glassy InGaZnO₄, O atom (bonded to 1 In, 1 Ga and 2 Zn at 1.86 to 2.20 Å), pristine structure from quench run 6 by HSE06 on r²SCAN geometries (remark: such values missed their lab check; a learned potential made the glass) => ¹⁷O QCC (C_Q) -2.91 MHz